DFT results

Formula & Case & Functional & Remark & Effective coordination number in cation layer 1 (counted from the polarization's positive face) & Effective coordination number in cation layer 2 (counted from the polarization's positive face) & Effective coordination number in cation layer 3 (counted from the polarization's positive face) & Effective coordination number in cation layer 4 (counted from the polarization's positive face) & Effective coordination number in cation layer 5 (counted from the polarization's positive face) & Effective coordination number in cation layer 6 (counted from the polarization's positive face) \\
\hline
Pca2_1 HfO2 (011) slab in vacuum (8 cation layers) & polar c axis, 1 O replaced with F (2 F per O) on each face of a 37 Å² surface cell & r2SCAN+rVV10 & not checked against measurements; it may have no barrier to the lower form; only metastable & 5.7 & 6.9 & 6.3 & 6.5 & 6.3 & 6.4 \\